Simulation summary

trigonal PbBr2 (lead bromide) [P-3m1] was studied in r2SCAN+rVV10, where its share of Pb s in the valence edge equals 17 %.

Within r2SCAN+rVV10, PbF3 [R-3] is found to have a share of Pb s in the valence edge of 36 %.